DFT results

According to LAK on r²SCAN geometries, a Zn atom (bonded to 4 O at 1.90 to 2.06 Å) in reduced-density amorphous InGaZnO4 (ρ = 5.53 g cm⁻³) (quenched sample no. 5, free of defects) (remark: such values missed their lab check; a learned potential made the glass) has a zinc-67 quadrupolar coupling C_Q of -21.6 MHz. At the ωB97M-V//r²SCAN+rVV10 level, the reaction aniline → NHPh* + H* (by N-H scission, opening one of the surface's Si-O bonds) on NH2-functionalized α-cristobalite SiO2(101) (4.9 groups nm⁻²) (supercell area of 1.63 nm²) (remark: not checked against measurements; the slab has a lower form; the surface is metastable, as it has a lower form) shows a reaction energy from the separated reactants to the adsorbed products of 0.78 eV.